Calculated properties

r²SCAN run on beta-gallia, Fe on the Ga site paired with F on the O site (Fe(Ga)–F(O)), lowest formation energy configuration for each q (remark: the pair may not be bound; the supercell may bias an open shell's anisotropy; not checked against measurements) finished: lowest principal value of the elastic dipole (positive if it expands the crystal) (charge +2, Fermi level at the valence band top) = -2.9 eV, middle principal value of the elastic dipole (positive if it expands the crystal) (charge +2, Fermi level at the valence band top) = 0.7 eV, highest principal value of the elastic dipole (positive if it expands the crystal) (charge +2, Fermi level at the valence band top) = 6.0 eV
r²SCAN on HSE06 geometries run on periclase (magnesia), Na on the Mg site paired with Na on the Mg site (Na(Mg)–Na(Mg)), charge 0, spin 1, about D2h symmetry, nucleus: Na with 6 O at 2.20 to 2.30 Å, part of the defect, 2.3 Å from the atom with the most spin, mean of 2 alike (remark: HSE06, which gave the structure, may spread the hole too far; the isotropic part lacks core polarization) finished: isotropic ²³Na hyperfine coupling a = -6.51 MHz, axial ²³Na hyperfine coupling b (A∥ = a + 2b) = -1.04 MHz
rev-vdW-DF2 run on sulfur interstitial in the subsurface region of Pd(111), 1.7 S atoms/nm², lowest-energy site 2.15–4.3 Å below the surface (remark: this method missed its lab check on pure metals) finished: absorption energy (S taken from gaseous H2S minus H2, negative if exothermic) = 0.35 eV, energy relative to S on the surface = 2.27 eV
transition-state theory with Eckart tunneling on CCSD(T)//ωB97X-D3(BJ) run on gas-phase H2O activation by MoBr4 through oxidative addition to yield MoH(OH)Br4 (remark: the same calculation in ωB97M-V missed its lab check on rates; a lower saddle may exist; needs a change of spin, so may be far slower; another path, which needs no crossing of spins, may set the rate; may be far slower at low pressure; its basis overbinds saddles with such heavy atoms, so the barrier is probably too low) finished: log10 of the rate constant in cm³ molecule⁻¹ s⁻¹ (100 °C, singlet path, high-pressure limit) = -40.3, log10 of the rate constant in cm³ molecule⁻¹ s⁻¹ (200 °C, singlet path, high-pressure limit) = -34.6, log10 of the rate constant in cm³ molecule⁻¹ s⁻¹ (300 °C, singlet path, high-pressure limit) = -30.8, log10 of the rate constant in cm³ molecule⁻¹ s⁻¹ (400 °C, singlet path, high-pressure limit) = -28.1